Calculated properties

## MgSc2Hf [Cmmm]
DFT-HSE06 results
average DOS within approximately ±0.4 eV of the Fermi level: 0.722 states/eV per atom